{"compound": "tetragonal Ga2Sn", "space_group": "I4/mmm, #139", "method": "DFT-r2SCAN", "interband ε2 (3 eV)": 5.6, "interband ε2 (5 eV)": 1.2}
{"compound": "orthorhombic Mg2PdPt5", "space_group": "Pbam, #55", "method": "DFT-r2SCAN", "interband ε2 (0.5 eV)": 53, "interband ε2 (0.75 eV)": 40, "interband ε2 (1 eV)": 39, "interband ε2 (1.25 eV)": 32, "interband ε2 (1.5 eV)": 30, "interband ε2 (2 eV)": 22}